| Crystal | Case | Functional | Remark | min. Ta-N distance (centre to ligand) [Å] | Longest Ta–N distance from the central atom to a ligand [Å] | Minimum N-Ta-N angle [°] | Maximum bond angle θ(N-Ta-N) [°] |
|---|---|---|---|---|---|---|---|
| gaseous Ta(NtBu)(NEt2)3⁻ | doublet, anion of: (tert-butylimido)tris(diethylamido)tantalum (TBTDET) | ωB97X-D3(BJ) | the ion is at best metastable | 1.825 | 2.105 | 89 | 127 |
| gaseous Ta(NtBu)(NEt2)3⁺ | doublet, cation of: (tert-butylimido)tris(diethylamido)tantalum (TBTDET) | ωB97X-D3(BJ) | - | 1.765 | 2.160 | 99 | 117 |